W5Nb2Ta in Cmcm, #63 / PET-MAD-S 1.6 (machine-learned potential) / bulk modulus 188 GPa
AlCd2NaTe4 in I-42m, #121 / MACE-MPA-0+D3(BJ) (machine-learned potential) (remark: doubtful: it relaxed to a cell whose proportions differ from the given one's by over 8%) / bulk modulus 22 GPa
HfLaPO6 in P312, #149 / DFT (PBEsol) / bulk modulus 163 GPa
CoAlNb in P63/mmc, #194 / hybrid DFT (HSE06) (remark: doubtful: a missing or small moment may come from starting with too little spin, or none) / bulk modulus 198 GPa
Cd4HgO5 in I4/m / MACE-MPA-0 (machine-learned potential) / bulk modulus 119 GPa
Cr3Sn in Pm-3n / SOGGA / bulk modulus 223 GPa
RuW2Ta in Fm-3m, #225 / DFT (PBEsol) / bulk modulus 292 GPa
BaSiCl6 in Fm-3m / DFT (PBEsol) / bulk modulus 24 GPa